Calculated properties

Compound, Space group, Method, Remark, Atomic volume [A^3/atom]
Hf2Te3Se3, "Pm, #6", r2SCAN+D3(BJ), -, 26.3
Al2Ga4N2P3As, P1, r2SCAN, -, 17.2
Cd4HgS2Se3, "Cm, #8", r2SCAN, -, 27.6
Sc7Co2Se2, "Imm2, #44", MACE-MPA-0 (machine-learned potential), -, 19.7
Bi4AlGa3O12, "P2, #3", r2SCAN, -, 13.8
In4AlBP4As2, "P1, #1", HSE06, -, 22.6
Au2GeSb, "Pmmn, #59", PBEsol, -, 21.2
AuCrTe2, "R-3m, #166", PBEsol, -, 26.9
Sn2GeSiO8, C2, PBEsol, -, 15.8
CrIr2Pd, "R-3m, #166", PET-OMat-S (machine-learned potential), -, 14.1
Fe4NiPt5Cu2, "I4/mmm, #139", EAM (force field), -, 12.4
CaYAuGe, "F-43m, #216", r2SCAN+SOC, -, 23.1
Ti5MnRh4, "P4/mmm, #123", MACE-MPA-0 (machine-learned potential), -, 14.6
AgNi2Pd2Sn, "Imm2, #44", PET-OMat-S (machine-learned potential), -, 15.6
Hf2TiMoN2, "Amm2, #38", r2SCAN+D3(BJ)-ATM+SOC, -, 13.6
CsH2N, P21/m, HSE06, -, 18.8
Ag2MnCr2S6, "C2/m, #12", PBEsol, -, 19.7
Bi3SbSeTe5, Pm, HSE06+D3, -, 33.0
CsICl6, "R-3m, #166", AM05, -, 33.7
AuHgS, "C2/m, #12", PBEsol, -, 23.9
Sr4Ir3PtSi4, I-42m, r2SCAN, -, 24.7
chalcopyrite ZnSnSb2, -, r2SCAN, -, 31.6
Cs2Ga2As2O, "C2/m, #12", PBEsol, -, 25.9
SnGe2S3, P21/m, MACE-MPA-0 (machine-learned potential), doubtful: it relaxed to a cell whose proportions differ from the given one's by over 8%, 24.1
Mn4FeNi3Ge4, "Imm2, #44", r2SCAN, doubtful, 13.1
Os2O2Br3Cl, C2, r2SCAN+D3(BJ), -, 20.4
Rh5Si3, "Pbam, #55", HSE06, -, 13.0
CaCu2Al, "R3m, #160", r2SCAN, -, 19.7
Ba4Sr8Mg3In, "I4mm, #107", r2SCAN, -, 48.7
Cu2WSe4, "P-42m, #111", rev-vdW-DF2, -, 23.9
Hf2Pt12AlGa, "I4/mmm, #139", TM, -, 15.2
Rb3K2CuP2, "R-3m, #166", PBEsol, -, 30.0